Formula & Space group & Case & Theory & Result \\
\hline
ThCu2Si2 & P4/nmm & (100) surface, 8.2 Å film & GGA-PBEsol & surface energy 1.65 J/m² \\
4H-CdI2 & P63mc & sheet, 1 layer & r2SCAN+D3(BJ) & electron affinity 3.74 eV \\
SnSb₂Te₄ & R3̄m & 2D form, 2 layers & DFT-LDA & electron affinity 4.51 eV \\
NiCu2Al & F-43m & (110) surface, 4.0 Å film & GGA-PBEsol & theoretical band gap 0.00 eV \\